- aluminium nitride (AlN), Si atom occupying an Al lattice site next to a Li atom occupying an Al lattice site, in its lowest form at each charge: HSE06 hybrid DFT (remark: the spin is unsure; not checked against measurements) minimum principal component of the elastic dipole tensor, charge state +1, Fermi level at the valence band maximum (positive for expansion) -2.9 eV, intermediate principal value of the elastic dipole tensor (positive = expansive) for charge state +1, Fermi level at the VBM 0.7 eV, largest eigenvalue of the defect force-dipole tensor at charge +1, with the Fermi level at the valence band edge (positive when the defect expands the lattice) 5.1 eV
- gas-phase WH(CH3)5 + SiH4 ligand-exchange product complex before dissociation into WH2(CH3)4 and SiH3CH3, singlet: PW6B95-D3(BJ)//ωB97X-D3(BJ) (remark: not checked against measurements) enthalpy minus the summed enthalpies of the isolated reactants, all at 298 K -109.1 kJ/mol
- H-terminated Si(110) (one H per surface Si atom), ordered monolayer of the alkyne C14H26 (Si-H* + R-C≡CH → Si-CH=CHR*, R = dodecyl), 4.79 molecules per nm², 2 per cell: rev-vdW-DF2 (remark: this kind of calculation missed its lab check; such changes were mostly too negative) change in work function after coating, taken as the vacuum-level step with band bending neglected -1.05 eV
- the second transition state in the aqueous cleavage of the Si-N bond of Si(OH)3-NHSiH3 (a cluster model of silicon nitride) by HF, no further explicit waters, etchant at 1 mol/L, associative path; at this point: Si-N breaks: ωB97M-V/SMD//B3LYP-D4 Si-N WBO (bond to leaving group) 0.11, intrinsic atomic orbital partial charge on the central silicon atom 1.99 e, leaving N atom charge (IAO) -1.01 e
- P-doped Σ7 (321)[-111] symmetric tilt grain boundary of fcc Cu, substituting for Cu, 1.05 solute atoms per nm²: r2SCAN meta-GGA nearest-neighbor P-Cu distance (shortest) 2.27 angstrom, Bader charge of the P solute -0.58 e, expansion normal to the boundary relative to the clean boundary -0.02 angstrom
- adsorbed SiCl on the Si-terminated (111) surface of NiSi2 at a preadsorbed Si coverage of 15.6 atoms nm⁻², 1.15 nm² cell: RPBE//rev-vdW-DF2 (remark: the same calculation in rev-vdW-DF2 missed its lab check on clean surfaces; the surface itself rearranges) E_form (ref. SiH4(g), HCl(g), H2(g)) -0.11 eV, change in E_ads with respect to the pristine surface (positive = less strongly bound) 0.33 eV
- titanium diboride (TiB2) (#191), Be atom occupying a B lattice site: r2SCAN meta-GGA (remark: not checked against measurements; may not be converged with the cell's size) dissolution energy of Be with elemental bulk Be and B as reference states 1.31 eV
- cleavage of the Si–Ge bond by aqueous HF2⁻ in the Si(OH)3-Ge(GeH3)3 cluster model of SiGe, 3 further explicit waters, etchant at 1 mol/L, associative path: ωB97M-V/SMD//B3LYP-D4 (remark: this method missed its lab check) electronic energy of the pre-reaction complex with respect to the separated reactants -64.7 kJ/mol, electronic energy of the first transition state (Si-F bond formation) relative to the separated reactants -23.2 kJ/mol, ΔE_el (separated reactants → INT1 adduct) -51.9 kJ/mol, E_el(TS2, Si–Ge cleavage) − E_el(separated reactants) -41.9 kJ/mol, electronic energy ΔE of intermediate 2 (after bond scission, with a new group bound to the centre) referenced to the free reactants -76.0 kJ/mol, ΔE_el for separated reactants → TS3 (3 H transferred) -34.1 kJ/mol
- amorphous In-Ga-Zn oxide (In:Ga:Zn = 2:1:3), Zn atom (bonded to 5 O at 1.95 to 2.41 Å), defect-free, quenched sample 4: r²SCAN with semicore states (remark: such values missed their lab check; a learned potential made the glass) C_Q(⁶⁷Zn) 17.7 MHz
- Si–Ge oxidation by HO2⁻(aq) in SiGe modeled as the SiH2(GeH3)-GeH3 cluster, 4 further explicit waters, etchant at 1 mol/L, multistep oxidation: ωB97M-V/SMD//B3LYP-D4 (remark: this method missed its lab check) electronic energy of the pre-reaction complex with respect to the separated reactants -24.6 kJ/mol, electronic energy of the first transition state (Si-O bond formation) relative to the separated reactants -21.3 kJ/mol, adduct-intermediate electronic energy measured from the reactants at infinite separation -35.1 kJ/mol, electronic energy of transition state 2 with respect to the isolated reactants, Ge-O formation, Si-Ge cleavage, O-O cleavage and H transfer 1.2 kJ/mol, ΔE_elec of the product complex vs. separated reactants -472.4 kJ/mol
- gas-phase ligand exchange between RuF5 and SiH2I2 to form RuF4I and SiH2FI: ωB97M-V on a saddle from the learned potential OrbMol-v2 (remark: not checked against measurements; DFT didn't confirm this saddle) transition-state electronic energy relative to the separated reactants (quartet path, step 2 of 3) -104.8 kJ/mol
- the aqueous cleavage of the In-O bond of In(OH)2(H2O)-OSn(OH)3 (a cluster model of an oxide of In, Ga, Zn or Sn, such as IGZO or ITO) by HF, 3 further explicit waters, etchant at 1 mol/L, a path on which the metal first binds the new group: PBE0-D3(BJ)/SMD//B3LYP-D4 (remark: this method missed its lab check; the change with temperature is unreliable; the metal has fewer neighbors than in many solids, so may react far more easily than its film; the metal may hold too few waters; ωB97M-V's barriers on metals are below measured ones; forms with a further bridge, which can be much lower, were left out) common logarithm of the transition-state theory (TST) rate per bond per second in 1 molar etchant at 80 °C 6.8
- monoclinic ZrO2 (P21/c), Mg on Zr's site next to Y on Zr's site, charge 0, spin 1/2, about C1 symmetry, nucleus: O with 1 O at 1.32 Å, 1 Zr at 2.28 Å and 1 Y at 2.40 Å, 1.32 Å from the atom with the most spin: r²SCAN on HSE06 geometries integrated spin magnetization in the atom's Voronoi volume 0.379 electrons
- wurtzite AlN with 4.17% B and 4.17% Gd on the cation sublattice, stress-free, one quasi-random Al44B2Gd2N48 cell, lowest unconstrained path found for polarization reversal in 48 formula units: DFT (PBEsol) (remark: not checked against measurements) energy barrier to polarisation reversal, ΔE_b 76.6 meV per formula unit
- titanium disilicide (TiSi2) (#63), Re impurity, rich limits set by the pure elements or spontaneous vacancies, ignoring other compounds: RPBE on r²SCAN geometries (remark: the same calculation in r2SCAN missed its lab check; this route is in doubt) equilibrium activation energy Q for diffusion via Ti vacancies in the Ti-rich limit, measured from its lowest-energy site 8.11 eV, activation energy for Ti-vacancy-mediated diffusion at equilibrium under Si-rich conditions, referenced to the most stable site 5.15 eV
- Zn(OH)(H2O)2-OIn(OH)2(H2O) + HF2⁻ reaction in water (Zn-O cleavage, cluster model of In, Ga, Zn or Sn oxide, e.g. IGZO, ITO), 3 further explicit waters, etchant at 1 mol/L, a path on which the metal first binds the new group: LC-ωPBE-D3(BJ)/SMD//B3LYP-D4 (remark: this method missed its lab check; the change with temperature is unreliable; the metal has fewer neighbors than in many solids, so may react far more easily than its film; the metal may hold too few waters; ωB97M-V's barriers on metals are below measured ones; forms with a further bridge, which can be much lower, were left out) common logarithm of the transition-state theory (TST) rate per bond per second in 1 molar etchant at 80 °C 8.1
- reaction NiCp(NO)* → Ni(cyclo[CCHCHCHCH])(NO)* + H* on Al/Ni-terminated NiAl(110) precovered with 4.3 C2H5 per nm², 0.94 nm² cell: rev-vdW-DF2 (remark: this method missed its lab check on clean surfaces' barriers; the barrier may be too high, as the path starts above the reactants' lowest state; the layer rearranges into a higher form than its reference, and a lower one may exist) energy of the activated complex relative to the reactant in the gas phase 0.11 eV, transition-state destabilization relative to the clean surface, both energies referenced to the gas (positive = less stable) 0.68 eV
- indium(III) phosphide (InP), Au interstitial defect, charge +1: DFT (PBEsol) (remark: rough, as an atom is too loosely held to be harmonic) Au–P bond-stretching force constant (3 nearest P neighbours) 3.3 eV/Å², Au–In bond-stretching force constant (3 nearest In neighbours) 3.7 eV/Å², k_stretch(Au–P) for the 4th nearest P 0.1 eV/Å²
- alpha-quartz silicon dioxide, K interstitial defect next to an Al atom occupying a Si lattice site, charge +1, spin 1/2, about C1 symmetry, nucleus: Si with 4 O at 1.59 to 1.67 Å, 1.67 Å from the atom with the most spin: HSE06 hybrid DFT (remark: HSE06, which gave the structure, may spread the hole too far) integrated spin magnetization in the atom's Voronoi volume -0.005 electrons, site-projected net spin of s character (PAW sphere) -0.003 electrons, N_p↑ − N_p↓ in the atom's PAW sphere -0.006 electrons
- H/Si0.5Ge0.5(100)-(2×1) at a coverage of one H on each dimer atom, etch step (*Si)Ge(OH)3 + H2O(g) → *SiH + Ge(OH)4(g) (H2O breaking the last Ge-Si back bond; once the site has reacted with 2 H2O), at the Ge that starts bonded to O at 1.78, O at 1.79, O at 1.80 and Si at 2.39 Å, whose 2.39 Å bond breaks, 1.22 nm² cell: RPBE//r²SCAN+rVV10 (remark: not checked against measurements; may include the relief of strain in an etched pit; one random arrangement of the alloy) E_rxn (non-interacting products minus non-interacting reactants) -0.67 eV, reaction energy from separated reactants to adsorbed products -0.35 eV, desorption energy E_des of the volatile product -0.32 eV
- cubic yttrium(III) oxide, diffusion of interstitial Sb, path: the lowest for long-range travel, charge -1: DFT (PBEsol) (remark: not checked against measurements) migration energy ΔE_m 1.57 eV
- monoclinic gallia, Sr atom occupying a Ga lattice site, charge 0, spin 1/2, on the Ga site with 6 O at a mean 2.00 Å, about C1 symmetry, nucleus: O with 2 Ga at 1.90 to 2.09 Å and 1 Sr at 2.39 Å, with the most spin: HSE06 hybrid DFT (remark: a lower, rearranged state exists) Fermi contact hyperfine coupling a_iso of ¹⁷O -86.6 MHz, ¹⁷O dipolar hyperfine coupling T (A∥ = a_iso + 2T) -101 MHz, ¹⁷O quadrupole coupling constant -10.4 MHz, EFG asymmetry parameter η 0.77, integrated spin magnetization in the atom's Voronoi volume 0.657 electrons, site-projected net spin of s character (PAW sphere) 0.015 electrons
- ferroelectric orthorhombic hafnium dioxide, Si atom occupying a Hf lattice site next to an Al atom occupying a Hf lattice site, charge 0, spin 1/2, about C1 symmetry, nucleus: Si with 4 O at 1.64 to 1.67 Å, part of the defect, 2.82 Å from the atom with the most spin: r²SCAN on HSE06 geometries (remark: a lower, rearranged state exists; the electron may be partly the host's own; the isotropic part lacks core polarization) isotropic hyperfine interaction with the ²⁹Si nucleus 3.70 MHz, ²⁹Si dipolar hyperfine coupling T (A∥ = a_iso + 2T) -0.32 MHz
- ZrSiO4 (I41/amd), La on Zr's site, charge -1: r2SCAN meta-GGA average partial charge from Bader analysis of 4 oxygen atoms 2.3 Å away from the defect center -1.49 e, average partial charge from Bader analysis of 4 oxygen atoms 2.5 Å away from the defect center -1.50 e, average partial charge from Bader analysis of 2 silicon atoms 3.1 Å away from the defect center 3.19 e, average partial charge from Bader analysis of 4 zirconium atoms 3.7 Å away from the defect center 2.75 e, Bader charge of one Si atom 3.7 Å from the defect center 3.19 e
- SiHCl3 adsorbed on the Cl-precovered (8.0 nm⁻²), Si-terminated (112) surface of tetragonal WSi2, 1.24 nm² cell: rev-vdW-DF2 (remark: the surface itself rearranges; the layer rearranges into a lower form than its reference; may include a further rebuilding of the surface) sum of net atomic Bader charges over the adsorbate 0.01 e, change in work function due to adsorption 0.17 eV, highest unscaled harmonic adsorbate frequency ω_max 2227 cm^-1
- O-vacancy complex with 2 N in place of 2 neighboring O, near the interface between amorphous SiO2 and the amorphous InGaZnO4 beneath it, 1.6 Å into the amorphous SiO2 from interface 1: HSE06 hybrid DFT (remark: one site in one model) net spin magnetic moment in charge state +3 1 μ_B, peak single-atom spin from Hirshfeld population analysis, on N, in the +3 charge state 0.57 μ_B
- the aqueous conversion of [Ni(NH2OH)(OH)(H2O)4]⁺ (octahedral, triplet, ligand bound by 1 amine N, protonated at O on N) to [Ni(NH2O)(H2O)5]⁺ (octahedral, triplet, ligand bound by 1 amine N), balanced by liquid water; ligand, in any protonation state: hydroxylamine: ωB97M-V/SMD//B3LYP-D4 with no outer waters (remark: not checked against measurements) standard Gibbs free energy change at 25 °C 28.2 kJ/mol
- amorphous In-Ga-Zn oxide (In:Ga:Zn = 2:3:1), O atom (bonded to 1 In, 1 Ga and 1 Zn; 3.24 Å from the defect) at interstitial H (charge -1; as a hydroxyl; nearest metals Ga at 2.3 Å, Zn at 2.5 Å, Zn at 2.8 Å, Ga at 2.9 Å and In at 2.9 Å): LAK on r²SCAN geometries (remark: such values missed their lab check; a learned potential made the glass; it may ionize in a larger cell; metals trap two of the electrons, and in HSE06 such forms are almost never as stable as charge +1) C_Q (e²qQ/h) of ¹⁷O 4.50 MHz
- hafnon (hafnium orthosilicate), vacant O site next to a P atom occupying a Si lattice site, charge 0, spin 1/2, about Cs symmetry, nucleus: Si with 4 O at 1.63 Å, 7.21 Å from the atom with the most spin: HSE06 hybrid DFT (remark: this charge is never the stable one; the isotropic part lacks core polarization) isotropic hyperfine interaction with the ²⁹Si nucleus -10.6 MHz, ²⁹Si dipolar hyperfine coupling T (A∥ = a_iso + 2T) -0.61 MHz
- Ru (P6$_{3}$/mmc, no. 194), C-Cl pair, with C interstitial and Cl substituting off-center for Ru,, periodic simulation cell of 96 sites: r2SCAN meta-GGA d(C–Cl) in the lowest-energy structure found 2.46 angstrom
- IrCl3 adsorbed on Si-terminated IrSi(011) (axes b < a < c) carrying 8.3 preadsorbed I per nm², 1.57 nm² cell: rev-vdW-DF2 (remark: this method missed its lab check on clean surfaces; the layer rearranges into a higher form than its reference, and a lower one may exist; it may split as it lands; a bond is so stretched that an adsorbate may be little more than its pieces; an adsorbed state may be short-lived; the clean surface was searched harder than the layer) change in E_ads with respect to the pristine surface (positive = less strongly bound) 2.11 eV
- bare molybdenum (110) substrate, band of the scissor of NH2 bonded to two Mo (one mode per cell) at the reacting site before the step NH2* → NH* + H* (earlier: NH2 is adsorbed alone), 1.1 nm² cell: r²SCAN+rVV10 (remark: not checked against measurements) infrared band strength per cell for out-of-plane polarisation 32 km/mol